Crystal, Symmetry, Functional, E_f [eV/atom]
Li3NiIr5Zn, Cm, PBEsol, -0.14